Computed values

With HISS, we obtain for Cs₂SnHgBr₆ (space group R-3) a calculated Eg (direct) of 2.030 eV and a harmonic average of the effective mass of holes over crystal directions of 0.415 mₑ.
Calculations on BaSnS3 (space group Pnma) with HSEsol yield a median optical transition energy E_med of 6.109 eV.
With DFT-PBEsol, we obtain for RhCo₂Ni (11-20) (space group P3m1) (5.1 Å film) a work function φ of 4.63 eV.
Calculations on a neutral interstitial hydrogen atom in 211 MAX phase Ta₂AlC (32-atom cell) with DFT (LDA) yield a density of states N(E) averaged over approximately EF ± 0.4 eV of 0.315 states/eV per atom.